Calculated properties

- CdCs2Sb2Zn [Ibam, #72]: r2SCAN+rVV10 mean atomic volume 34.1 Å^3/atom
- antimony trioxide (Sb2O3) [C2/m, #12]: r2SCAN+rVV10 average QTAIM atomic volume of Sb 21.5 Å3, average QTAIM atomic volume of O 14.5 Å3
- Ag6BaSn4 [P-6m2, #187]: r2SCAN perceptual lightness L* 82, CIELAB a* (+ red, − green) 3, CIE b* 5, metric chroma C*ab 6
- B3NiV [Cmcm, #63]: r2SCAN bulk modulus B 287 GPa